Computed values

Task: estimate the r2SCAN+rVV10 result for In$_{2}$SnBi$_{2}$ in C2/m, No. 12.
Answer: V/N 29 Å3/atom